Calculated properties

Within rev-vdW-DF2, TiI2 on Si-terminated C54-TiSi2(111) is found to have a shortest bond from adsorbate Ti to surface Si of 2.63 Å, a shortest bond from adsorbate Ti to surface Ti of 2.74 Å, a shortest bond from adsorbate I to surface Ti of 3.05 Å and a longest Ti-I bond length within the adsorbate of 2.80 Å.